With PET-MAD-S 1.6 (machine-learned potential), we obtain for tetragonal Cu2Ti [P4/nmm, tetragonal] a stiffness matrix element C44 of 87.26 GPa, a ν (Hill average) of 0.319, a longitudinal sound velocity vl (polycrystalline) of 5.204 km/s, a S-wave velocity of the polycrystalline material of 2.685 km/s and an elastic-constant Debye temperature TD of 377.7 K.
Calculations on rhombohedral HgNa2P2Rb2 [R-3m, rhombohedral] with PET-MAD-S 1.6+D3(BJ) (machine-learned potential) yield a stiffness matrix element C44 of 2.07 GPa, a ν (Hill average) of 0.373, a longitudinal sound velocity vl (polycrystalline) of 2.751 km/s, a S-wave velocity of the polycrystalline material of 1.238 km/s and an elastic-constant Debye temperature TD of 130.6 K.
With SG4, we obtain for trigonal HgS2Te2Zn3 [P3m1, trigonal] a stiffness matrix element C44 of 13.40 GPa, a ν (Hill average) of 0.354, a longitudinal sound velocity vl (polycrystalline) of 3.605 km/s, a S-wave velocity of the polycrystalline material of 1.712 km/s and an elastic-constant Debye temperature TD of 196.6 K.
Calculations on BaSrCd2Zn2 [P-3m1] with HSE06 hybrid DFT yield a stiffness matrix element C44 of 10.08 GPa, a ν (Hill average) of 0.303, a longitudinal sound velocity vl (polycrystalline) of 2.966 km/s, a S-wave velocity of the polycrystalline material of 1.576 km/s and an elastic-constant Debye temperature TD of 168.4 K.
With MACE-MPA-0 (machine-learned potential), we obtain for rhombohedral Al3Sr2Zn [R-3m, rhombohedral] a stiffness matrix element C44 of 29.92 GPa, a ν (Hill average) of 0.205, a longitudinal sound velocity vl (polycrystalline) of 4.666 km/s, a S-wave velocity of the polycrystalline material of 2.841 km/s and an elastic-constant Debye temperature TD of 327.6 K.
With PET-OMAD-S (machine-learned potential), we obtain for IrCuZnAl [I-4m2] a stiffness matrix element C44 of 82.08 GPa, a ν (Hill average) of 0.317, a longitudinal sound velocity vl (polycrystalline) of 4.893 km/s, a S-wave velocity of the polycrystalline material of 2.532 km/s and an elastic-constant Debye temperature TD of 358.3 K.
With DFT-LDA, we obtain for cubic AgAuMgY [F-43m, cubic] a stiffness matrix element C44 of 21.95 GPa, a ν (Hill average) of 0.398, a longitudinal sound velocity vl (polycrystalline) of 3.702 km/s, a S-wave velocity of the polycrystalline material of 1.524 km/s and an elastic-constant Debye temperature TD of 190.9 K.
With PET-MAD-S 1.6 (machine-learned potential), we obtain for rhombohedral Ca2MgZn3 [R-3m, rhombohedral] a stiffness matrix element C44 of 22.93 GPa, a ν (Hill average) of 0.243, a longitudinal sound velocity vl (polycrystalline) of 4.417 km/s, a S-wave velocity of the polycrystalline material of 2.573 km/s and an elastic-constant Debye temperature TD of 305.8 K.
With PET-MAD-S 1.6 (machine-learned potential), we obtain for tetragonal Cs3RbS2 [P-4m2, tetragonal] a stiffness matrix element C44 of 4.39 GPa, a ν (Hill average) of 0.324, a longitudinal sound velocity vl (polycrystalline) of 2.623 km/s, a S-wave velocity of the polycrystalline material of 1.340 km/s and an elastic-constant Debye temperature TD of 126.7 K.
With MACE-MPA-0 (machine-learned potential), we obtain for trigonal IO6PbSc [P312, trigonal] a stiffness matrix element C44 of 34.29 GPa, a ν (Hill average) of 0.302, a longitudinal sound velocity vl (polycrystalline) of 4.842 km/s, a S-wave velocity of the polycrystalline material of 2.579 km/s and an elastic-constant Debye temperature TD of 344.8 K.
With PET-OMat-S (machine-learned potential), we obtain for tetragonal As5In6Sb [P-4m2, tetragonal] a stiffness matrix element C44 of 31.60 GPa, a ν (Hill average) of 0.282, an empirical-model Hv of 3.562 GPa, a longitudinal sound velocity vl (polycrystalline) of 3.815 km/s, a S-wave velocity of the polycrystalline material of 2.103 km/s and an elastic-constant Debye temperature TD of 222.7 K.
Calculations on tetragonal AsB5N2P2 [I-4m2, tetragonal] with DFT (PBEsol) yield a stiffness matrix element C44 of 201.1 GPa, a ν (Hill average) of 0.163, an empirical-model Hv of 26.94 GPa, a longitudinal sound velocity vl (polycrystalline) of 10.78 km/s, a S-wave velocity of the polycrystalline material of 6.840 km/s and an elastic-constant Debye temperature TD of 1056 K.
With PET-OMat-S (machine-learned potential), we obtain for NbAu4 [I4/m] a stiffness matrix element C44 of 47.02 GPa, a ν (Hill average) of 0.399, a longitudinal sound velocity vl (polycrystalline) of 3.413 km/s, a S-wave velocity of the polycrystalline material of 1.401 km/s and an elastic-constant Debye temperature TD of 180.8 K.
With MACE-MPA-0 (machine-learned potential), we obtain for rhombohedral Hf2InN [R3m, rhombohedral] a stiffness matrix element C44 of 80.04 GPa, a ν (Hill average) of 0.287, a longitudinal sound velocity vl (polycrystalline) of 4.637 km/s, a S-wave velocity of the polycrystalline material of 2.533 km/s and an elastic-constant Debye temperature TD of 328.2 K.
Calculations on tetragonal LuSbTe [I4/mmm, tetragonal] with DFT (PBEsol) yield a stiffness matrix element C44 of 27.86 GPa, a ν (Hill average) of 0.275, a longitudinal sound velocity vl (polycrystalline) of 3.621 km/s, a S-wave velocity of the polycrystalline material of 2.018 km/s and an elastic-constant Debye temperature TD of 225.2 K.
Calculations on trigonal MgSnTe2 [P3m1, trigonal] with SevenNet-l3i5 (machine-learned potential) yield a stiffness matrix element C44 of 9.78 GPa, a ν (Hill average) of 0.350, a longitudinal sound velocity vl (polycrystalline) of 3.075 km/s, a S-wave velocity of the polycrystalline material of 1.476 km/s and an elastic-constant Debye temperature TD of 150.2 K.
Calculations on rhombohedral AgBaBr6CaNa [R3, rhombohedral] with DFT (PBEsol) yield a stiffness matrix element C44 of 7.23 GPa, a maximum zone-centre vibrational frequency of the computational cell of 186.4 cm-1, a ν (Hill average) of 0.381, a longitudinal sound velocity vl (polycrystalline) of 2.740 km/s, a S-wave velocity of the polycrystalline material of 1.203 km/s and an elastic-constant Debye temperature TD of 127.9 K.
Calculations on tetragonal AlKO4Si [I-4, tetragonal] with MACE-MPA-0 (machine-learned potential) yield a stiffness matrix element C44 of 5.47 GPa and a ν (Hill average) of 0.352.
With PET-OMat-S (machine-learned potential), we obtain for hexagonal Ag5Pt [P-62m, hexagonal] a stiffness matrix element C44 of 25.50 GPa, a ν (Hill average) of 0.372, a longitudinal sound velocity vl (polycrystalline) of 3.536 km/s, a S-wave velocity of the polycrystalline material of 1.597 km/s and an elastic-constant Debye temperature TD of 207.1 K.
Calculations on tetragonal AgMo4TaW2 [P4/mmm, tetragonal] with EAM (force field) yield a stiffness matrix element C44 of 111.2 GPa, a ν (Hill average) of 0.311, a longitudinal sound velocity vl (polycrystalline) of 5.385 km/s, a S-wave velocity of the polycrystalline material of 2.821 km/s and an elastic-constant Debye temperature TD of 370.5 K.
With GFN1-xTB (tight binding), we obtain for rhombohedral C3GeSi6 [R3m, rhombohedral] a stiffness matrix element C44 of 53.75 GPa, a ν (Hill average) of 0.283, an empirical-model Hv of 9.044 GPa, a longitudinal sound velocity vl (polycrystalline) of 8.168 km/s, a S-wave velocity of the polycrystalline material of 4.494 km/s and an elastic-constant Debye temperature TD of 597.9 K.
With PET-OMAD-S (machine-learned potential), we obtain for trigonal B5InSb6 [P3m1, trigonal] a stiffness matrix element C44 of 8.57 GPa and a ν (Hill average) of 0.353.
Calculations on SrMgF4 [I41/a] with HSE06 hybrid DFT (remark: doubtful: the cell is unstable against strain in DFT) yield a stiffness matrix element C44 of 22.56 GPa, a ν (Hill average) of 0.358, a longitudinal sound velocity vl (polycrystalline) of 4.924 km/s, a S-wave velocity of the polycrystalline material of 2.313 km/s and an elastic-constant Debye temperature TD of 318.8 K.
Calculations on tetragonal Cd2Se2TeZn [I-4m2, tetragonal] with Stillinger-Weber (force field) yield a stiffness matrix element C44 of 27.52 GPa, a ν (Hill average) of 0.300, a longitudinal sound velocity vl (polycrystalline) of 3.820 km/s, a S-wave velocity of the polycrystalline material of 2.042 km/s and an elastic-constant Debye temperature TD of 224.1 K.